Formula & Space group & Method & Energy of mixing ΔE$_{mix}$ (reference states: Al$_2$PBi and Al$_2$PAs, both in space group I$\bar{4}$2d) [meV per atom] \\
\hline
Al$_4$P$_2$BiAs & I$\bar{4}$, No. 82 & B3PW91 & 24.18 \\